Q: What does DFT (LDA) give for BiFeTiNaO6 (R3, rhombohedral) (remark: doubtful: it includes the strain energy of another functional's geometry)?
A: The ΔH_mix relative to NaFe2BiO6 (R3) and NaTi2BiO6 (R3) is 44.60 meV atom⁻¹.